Simulation summary

Q: What does r²SCAN+rVV10 give for wurtzite Al0.75Sc0.25N with 8.33% of the anions replaced by As (fully relaxed Al36Sc12N44As4 supercell, one special quasi-random structure)?
A: The effective coordination number of arsenic is 4.3 and the mean As bond length is 2.426 Å.